CaRu2Ge2B in P4/mmm by r²SCAN → second-order elastic constant C11 348 GPa, second-order elastic constant C12 96.1 GPa, second-order elastic constant C13 54.2 GPa, second-order elastic constant C33 240 GPa, second-order elastic constant C44 56.3 GPa, second-order elastic constant C66 113 GPa
CrMgSe₂ in No. 123 by r²SCAN → average Bader volume per Mg atom 5.9 Å³, average Bader volume per Cr atom 12.6 Å³, average Bader volume per Se atom 30.0 Å³
ReMg₂SrN₄ in No. 31 by r²SCAN → mean Bader effective charge QB of Sr 1.50 e, mean Bader effective charge QB of Mg 1.69 e, mean Bader effective charge QB of Re 2.07 e, mean Bader effective charge QB of N -1.74 e
LaMg5Zn2 in Immm by r²SCAN → La 5d orbital occupancy per atom 2.9, occupied La 5d band centre relative to EF -1.36 eV, La 4f orbital occupancy per atom 0.1, occupied La 4f band centre relative to EF -0.96 eV, Zn 3d orbital occupancy per atom 10, occupied Zn 3d band centre relative to EF -7.39 eV